Calculated properties

The (11-20) facet of NiPdSi4 [R-3m] (3.9 Å thin film) was studied in PBEsol, where its surface energy per unit area equals 1.2 J/m².
Pt3NiSi4 [Pm] was studied in r2SCAN+rVV10 (remark: doubtful: it includes the strain energy of another functional's geometry), where its ΔEf equals -0.6 eV per atom.
Within r2SCAN+rVV10, the (110) facet of Al5Ni2PtRu2 [P4/mmm] (8.5 Å thin film) is found to have an electron work function of 4.9 eV.
Within HSE06@PBE, the (11-20) facet of AlGaInAs3 [P3m1] (8.1 Å thin film) is found to have a computed band gap Eg of 1.7 eV.
carborundum [P63/mmc] was studied in PW91, where its electronic DOS in a window of about ±0.2 eV centered on the Fermi energy equals 0.123 states/eV per atom.
In2GaB5N8 [Pm] was studied in PBEsol, where its atomic volume equals 9 A^3/atom.
Within PBE+D3(BJ), an I dopant on a Te site (next to 3 Nb) in WNbSe2Te2 [P3m1] (site fraction 1/8) is found to have an electronic DOS in a window of about ±0.4 eV centered on the Fermi energy of 0.330 states/eV per atom.
Neutral antisite Sb on the P sublattice in GaInAlPSb2 [P21] (24 atoms per supercell) was studied in r2SCAN, where its computed maximum gap around the Fermi energy equals 0.599 eV and its computed HOMO-LUMO energy gap ΔEHL equals 0.599 eV.
Mn2SO3 [Pmc21] was studied in PBEsol, where its atomic volume equals 12 A^3/atom.
Within RPBE, the (10-11) facet of corundum-type indium sesquioxide [R-3c] (4.6 Å thin film) is found to have a surface energy per unit area of 0.9 J/m².
Within r2SCAN, Al2Ga2InScN6 [Cm] is found to have a ΔEf of -1.0 eV per atom.
Within LDA, the (010) facet of NiPtSi2 [Pmc21] (17.2 Å thin film) is found to have an electron work function of 5.0 eV.